DFT results

Cs2 O4 Te1 (space group I4/mmm) by r2SCAN meta-GGA => volume 18.2 Å³/atom
6H-BaFeO$_{3}$ (space group P6$_{3}$/mmc) by PBEsol+DMFT => highest long-lived on-site d-electron moment in the paramagnetic (PM) phase 4.425 μ_B, largest instantaneous d-shell magnetic moment 4.489 μ_B
CuAl2-type Ta$_{2}$Ni, germanium-on-nickel substitution, Ge doping level: 12.5% by DFT (PBEsol) => density of states within about 0.4 eV of the Fermi energy 0.871 states/eV per atom
Ti4SnN2O (space group P-6m2), (11-20) surface, 6.1 Å film by HISS => density of states within about 0.2 eV of the Fermi energy 0.320 states/eV per atom